First-principles data

* trigonal ordered Hg0.25Zn0.75Se0.5Te0.5 (P3m1, no. 156), substitutional In on the Zn site (next to 4 Se), 1 out of 12: MS-B86bl (remark: doubtful: the moment doesn't fit the electron count, so bands are partly filled on this k-mesh) net spin magnetisation per cell 0.673 μB, largest local spin magnetic moment μ_spin 0.175 μB